Calculated properties

| Formula | System | Functional | Remark | Al 2p3/2 binding energy (referenced to the vacuum level of the adsorbate-free surface, calibrated to one measured line) [eV] |
|---|---|---|---|---|
| bare α-Al2O3(0001) | surface Al atom (bonded to 5 O; 1.6 Å below the adsorbate-free surface's top heavy atom) beside reacted MoF6 (split into F4Mo (on Al and O) and 2 × F (on Al)), coverage 0.73 per nm² | PBEsol ΔSCF on r2SCAN+rVV10 geometries | its lab check passed, but had no case like this; its calibration, in a metal, may not carry over; other products may be lower | 79.22 |